Calculations on the gas-phase reaction GeMe3(NEt2) → GeMe3(NHEt) + C2H4 with transition-state theory on PBE0-D3(BJ) (remark: not checked against measurements) yield a log10 k∞ (s⁻¹) at 200 °C of -15.1, a log10 k∞ (s⁻¹) at 300 °C of -10.1 and a log10 k∞ (s⁻¹) at 400 °C of -6.6.

Calculations on Cu$_\text{Hf}$ in HfO$_2$ (hafnium oxide) [#29] with hybrid DFT (HSE06) (remark: this method missed its lab check on levels) yield a zero-phonon line for hole capture in charge state -3 of 4.18 eV, a lattice relaxation energy for hole capture by the -3 charge state of 1.64 eV, a mean phonon energy E$_{ph}$ for capture of a hole by the -3 charge state of 48 meV, a lower bound on the electron–phonon coupling strength (Huang–Rhys S) for hole capture at defect charge -3 of 34.0, a classical nonradiative hole-trapping barrier (defect charge -3 before capture) of 0.99 eV and a luminescence peak if a centre of charge -3 captures a hole radiatively of 2.54 eV.

Calculations on an ordered monolayer of the phosphonic acid C12H27O3P (R-PO(OH)2 → RPO3H* + ½ H2, R = dodecyl) on clean Cu(100) (grafting density 3.94 molecules/nm², 1 per simulation cell) with optB88-vdW on rev-vdW-DF2 geometries (remark: not checked against measurements) yield an energy of reaction per attached molecule starting from the unfunctionalised substrate and the gas (negative if downhill) of -3.08 eV.

Calculations on octafluorocyclobutane adsorbed on bare Mo(110) (coverage 0.89 per nm², intact) with r2SCAN+rVV10 (remark: this method missed its lab check) yield an E$_{ads}$ (negative for stable adsorption) of -0.41 eV.

Calculations on the gas-phase dissociative ionization e⁻ + SiMe2(SMe) → SiMe(SMe) + CH3⁺ + 2 e⁻ with ωB97M-V//ωB97X-D3(BJ) (remark: not checked against measurements) yield a thermochemical onset at 0 K of 11.78 eV.

Calculations on rock salt GaN with Hf on 18.8% of the cation sites and compensating vacancies on 6.25% of the cation sites (stress-free, one quasi-random Ga36Hf9N48 cell) with HSE06 on r2SCAN+rVV10 geometries (remark: the same calculation in r2SCAN+rVV10 missed its lab check) yield a relative energy with respect to the wurtzite phase of 470.7 meV per formula unit.

With r2SCAN on r2SCAN+rVV10 geometries, we obtain for a surface Si atom (bonded to 3 Ge, and to O of the adsorbate; 2.8 Å below the adsorbate-free surface's top heavy atom) beside reacted H2O2 (split into O (on Si), OH (on Si) and H2O (with OH from the slab, with no bond to the surface)) on Si$_{0.5}$Ge$_{0.5}$(100) with Si–OH and Ge–H on every dimer, alternating sides along the dimer row (adsorbed at a surface density of 0.82 × 10¹⁴ per cm²) (remark: one random arrangement of the alloy; other products may be lower) an atoms-in-molecules (AIM) charge on Si in the ground state of 1.14 e and a Bader atomic charge q(Si) in the core-hole final state, hole charge counted of 0.38 e.

With rev-vdW-DF2, we obtain for the reaction ZrCpCl2* → ZrCl2* + (Cp)* on Si-terminated ZrSi2(021) (axes c < a < b) (remark: close to its periodic image, so may depend on the cell's size; the barrier may be too low, as DFT didn't follow the whole path; a much lower path may exist) a Zr–C distance in the transition state, breaking bond of 3.27 Å, an absolute value of the transition-state imaginary frequency, frozen slab of 28 cm^-1, a net charge on the adsorbate at the saddle point (Bader partitioning) of -0.15 e and a zero-point vibrational energy correction to the forward reaction barrier of -0.06 eV.

Calculations on an O atom (bonded to 1 In and 2 Zn at 1.90 to 2.08 Å) in amorphous In-Zn oxide (In:Zn = 1:1) (defect-free, quenched sample 4) with r2SCAN with semicore states (remark: such values missed their lab check; a learned potential made the glass) yield a nuclear quadrupole coupling constant C_Q of ¹⁷O of 4.20 MHz.

With PBE0-D3(BJ)/SMD//B3LYP-D4 with 12 explicit outer waters, we obtain for the complexation reaction [MoO(O$_2$)$_2$(H$_2$O)$_2$] + H$_2$O$_2$ ⇌ [MoO(H$_2$O$_2$)(O$_2$)$_2$(H$_2$O)] + H$_2$O in aqueous medium (ligand, in any protonation state: peroxide) (remark: not checked against measurements, and ωB97M-V/SMD's mean absolute error on binding constants is 1.8 log units) a log10(K$_{eq}$) at T = 25 °C of -1.9.

With RPBE + dilute-defect thermodynamics, we obtain for Si vacancy in W5Si3 [I4/mcm] (the 8h Si site) (remark: not checked against measurements) a low-temperature effective formation energy at exact stoichiometry of 1.39 eV.

With a collision-limit estimate on r2SCAN-D4//PBE0-D3(BJ), we obtain for the gas-phase reaction InMe2(SiH3) → InMe(SiH3) + Me (remark: not checked against measurements) a maximum possible log10 k∞ at 200 °C, k∞ in s⁻¹ of -8.6, a maximum possible log10 k∞ at 300 °C, k∞ in s⁻¹ of -4.1 and a maximum possible log10 k∞ at 400 °C, k∞ in s⁻¹ of -0.9.

With r2SCAN+rVV10, we obtain for NH$_2$ on a Ge(100)-(2×1) slab whose dimers each hold one OH and one H, with all OH on the same side of the row (molecularly adsorbed at 0.78 per nm²) (remark: at best metastable, as a reacted form is lower in r2SCAN+rVV10; a bond of the surface opens) a closest bonding distance of adsorbate N to surface Ge of 1.89 Å, a min. d(H···N), H-bond with surface O-H as the donor of 1.90 Å and a largest Δd(N-H) on adsorption of -0.008 Å.

With r2SCAN+rVV10, we obtain for a Br atom (in Br2Si; bonded to Si) of reacted SiBr4 (split into Br2Si (on O and Ru) and 2 × Br (on Ru)) on O-precovered Ru(0001) (0.25 ML, hcp sites, 2×2) (adsorbed at a surface density of 0.99 × 10¹⁴ per cm²) (remark: other products may be lower) a bond distance R(Br–Si) of 2.24 Å and a vertical offset Δz from the highest non-H atom of the pre-adsorption surface of 2.9 Å.

Calculations on the silicon nitride wet-etch step in which aqueous HF with HCl breaks the Si-N bond of the model cluster Si(OH)$_3$-NHSiH$_3$ (associative route in 1 M pre-associated etchant with 3 extra explicit solvent waters) with r2SCAN-D4/SMD//B3LYP-D4 (remark: this method missed its lab check; ωB97M-V's Si-N barriers are far below those from measured etch rates) yield a maximum Gibbs energy rise from the reactants or any minimum to a later transition state at 25 °C of 21.7 kJ mol⁻¹ and a per-bond log10 TST rate (rate in s⁻¹) for 1 M preassociated etchant at T = 25 °C of 9.0.

With r2SCAN+rVV10, we obtain for polar orthorhombic Hf$_{0.5}$Zr$_{0.5}$O$_2$ whose cation sites are 12.5% Y and 6.25% Ti, with 3.12% of the O sites vacant to compensate (stress-free, one Hf$_{13}$Zr$_{13}$Y$_4$Ti$_2$O$_{62}$ SQS, monodomain, 1 = long axis, 3 = polarization direction with fluorite as the nonpolar reference) (remark: not checked against measurements) a C$_{44}$ of 73 GPa, a C$_{55}$ of 66 GPa and a C$_{66}$ of 85 GPa.

With ωB97M-V without VV10//ωB97X-D3(BJ), we obtain for gaseous GaHCl (name: chlorohydridogallium) a permanent electric dipole moment of 2.10 D.

With harmonic transition-state theory on rev-vdW-DF2, we obtain for CHCHCCHO* dissociation to CHCHCCO* + H* at the (111) surface of iridium (remark: this method missed its lab check on barriers) a log10(k$_f$/s⁻¹) at 200 °C of 7.8, a log10(k$_f$/s⁻¹) at 300 °C of 8.9, a log10(k$_f$/s⁻¹) at 400 °C of 9.7 and a log10(k$_{rev}$/s⁻¹) at 300 °C, per site at unit coverages of 6.5.

Calculations on the C$_\text{O}$-v$_\text{O}$ complex in c-indium oxide (charge +1, spin 1/2, about C1 symmetry, nucleus: O with 4 In at 2.16 to 2.21 Å, 2.93 Å from the atom with the most spin) with r2SCAN on HSE06 geometries (remark: this charge is never the stable one) yield a ¹⁷O quadrupolar coupling constant C$_Q$ of 1.01 MHz and a N↑ − N↓ in the atom's Voronoi cell of 0.049 electrons.

Calculations on the band of the Si-O stretch of OH bonded to Si (mixed with the bend of OH bonded to Si; motion of the slab's own bonds; one mode per cell) at the reacting site before the step Hf-O-H* + SiH3(NiPr2) → Hf-O-SiH3* + HNiPr2 (earlier: HfCl4 binds at O-H and loses Cl as HCl, then H2O replaces the grafted group's Cl with OH, releasing HCl (three times)) on Q³ α-cristobalite SiO$_2$(101) surface (4.9 SiOH nm⁻²) (cell area 1.6 nm²) with DFT (PBEsol) yield a mean internuclear distance r of the bonds taking part in the stretch of 1.621 Å.

Calculations on a Ga atom (bonded to 4 O; 2.15 Å from the defect) at an O vacancy holding one H (charge -1; as H on metal; the missing O was bonded to 2 In and 1 Ga; nearest metals In at 1.4 Å, In at 1.9 Å, Ga at 2.2 Å, In at 3.4 Å and In at 3.4 Å) in amorphous ternary oxide containing indium and gallium in a mole ratio of 2 to 1 with DFT (r2SCAN) (remark: such values missed their lab check; a learned potential made the glass; metals trap two of the electrons, and in HSE06 such forms are almost never as stable as charge +1) yield a gallium-71 quadrupolar coupling C_Q of -8.0 MHz and a quadrupolar asymmetry of 0.61.

With hybrid DFT (HSE06), we obtain for Na$_\text{i}$ in cubic boron nitride (most stable configuration on the diffusion path) (remark: not checked against measurements) a one third of the trace of the isotropic elastic dipole tensor, Tr(P)/3, in the +1 charge state with the Fermi energy at the valence-band edge (positive if the defect expands the lattice) of 32.8 eV.

Calculations on the aqueous cleavage of the Si-O bond of Si(NH2)(OH)2-OSiH3 (a cluster model of silicon oxynitride) by HF2⁻ (3 further explicit waters, etchant at 1 mol/L, an alternative to the lowest path found, associative path) with DLPNO-CCSD(T)/CBS//B3LYP-D4 plus ωB97M-V/SMD solvation (remark: this method missed its lab check) yield a maximum Gibbs energy rise from the reactants or any minimum to a later transition state at 25 °C of 75.7 kJ mol⁻¹.

Calculations on a freestanding (010)-oriented ZrO$_2$ thin film 6 cation layers thick, cut from the ferroelectric orthorhombic Pca2_1 phase (bulk P along [001], H$_2$O surface density of 3 per 27 Å² on each of the two faces) with r2SCAN on r2SCAN+rVV10 geometries (remark: not checked against measurements) yield an E − E$_{ref}$ (ref.: bulk monoclinic P21/c with isolated H$_2$O at 0 K) of -92.0 meV per cation and an energy of the parent bulk crystal relative to the bulk monoclinic (P21/c) phase of 50.0 meV per cation.

Calculations on gaseous CH2NMe2 (name: dimethylaminomethyl radical) with B2GP-PLYP-D3(BJ)//ωB97X-D3(BJ) (remark: the ion is at best metastable) yield an EA_adiab of -0.37 eV.

With harmonic transition-state theory on r2SCAN+rVV10//rev-vdW-DF2, we obtain for the dissociation of adsorbed CHCC into adsorbed CH and C2 on the Si-terminated NiSi$_2$(111) surface (remark: the same calculation in rev-vdW-DF2 missed its lab check on barriers; the surface itself rearranges; a much lower path may exist) a log10(k$_f$/s⁻¹) at 200 °C of -8.9, a log10(k$_f$/s⁻¹) at 300 °C of -5.1, a log10(k$_f$/s⁻¹) at 400 °C of -2.4 and a log10(k$_{rev}$/s⁻¹) at 300 °C, per site at unit coverages of 4.3.

Calculations on an O atom (bonded to 2 In and 3 Zn; to 2 In and 2 Zn without the defect; 2.42 Å from the defect) at an O vacancy (charge +2; the missing O was bonded to 1 In, 1 Ga and 2 Zn; nearest metals Zn at 1.8 Å, Zn at 1.8 Å, Ga at 2.7 Å, In at 3.0 Å and Zn at 3.0 Å) in amorphous InGaZnO$_4$ cooled from the melt at 3 K/ps with LAK on r2SCAN geometries (remark: such values missed their lab check; a learned potential made the glass; includes a lasting rearrangement of the glass) yield a nuclear quadrupole coupling constant C_Q of ¹⁷O of 3.31 MHz.

Calculations on the reaction Cu(acac)2* → Cu(acac)* + acac* on Al-terminated θ-CuAl2(001) precovered with 5.5 CH3 per nm² (1.83 nm² cell, acac: acetylacetonate) with harmonic transition-state theory on r2SCAN+rVV10//rev-vdW-DF2 (remark: the same calculation in rev-vdW-DF2 missed its lab check on clean surfaces' barriers; a bond is so stretched that an adsorbate may be little more than its pieces; the layer rearranges into a higher form than its reference, and a lower one may exist; the saddle has no imaginary mode on a rigid slab; the surface itself rearranges; may be too fast, as any rise to the separated fragments isn't counted) yield a log10(k$_f$/s⁻¹) at 200 °C of 7.8, a log10(k$_f$/s⁻¹) at 300 °C of 8.7 and a log10(k$_f$/s⁻¹) at 400 °C of 9.3.

With DFT (r2SCAN), we obtain for an isolated Ru atom dissolved interstitially in an amorphous Si-rich SiN:H dielectric (H atomic fraction 13%) (net charge +4, Fermi energy at midgap, cell average over ground-state sites) (remark: not checked against measurements; the glass is a bond-switching model) a solution energy referenced to bulk Ru of 6.59 eV and a dissolution energy with respect to a free Ru atom of 0.32 eV.

With r2SCAN+rVV10, we obtain for the reaction Cl* + H* → HCl(g) (recombinative desorption) at the two atoms of one dimer (Si-Cl and Si-H) on Si(001) 2×1 surface without co-adsorbates (2.36 nm² surface cell) (remark: not checked against measurements) an E$_{rxn}$ to fully separated products of 2.92 eV.

With LAK + Landauer transport, we obtain for F at the Σ3 (112)[1-10] symmetric tilt grain boundary in fcc Rh (substituting for Rh, 1.41 solute atoms per nm²) (remark: the same calculation in r2SCAN missed its lab check on pure metals' clean boundaries; may not be converged) a solute-induced increase in specific grain boundary resistance of 0.066 fΩ m², a specific resistance of 0.414 fΩ m², a 1 − T̄ (T̄ = mean electron transmission probability) of 49.1 % and a ballistic Landauer conductance per unit area of 1.187 ×10¹⁵ S/m².

Calculations on O$_\text{N}$ in beta-silicon nitride [#176] (charge -2, spin 1/2, on the N site with 3 Si at a mean 1.74 Å, about C1 symmetry, nucleus: N with 3 Si at 1.71 to 1.82 Å, 4.45 Å from the atom with the most spin) with r2SCAN on HSE06 geometries (remark: this charge is never the stable one) yield a C$_Q$(¹⁴N) of -2.01 MHz and a N↑ − N↓ in the atom's Voronoi cell of 0.048 electrons.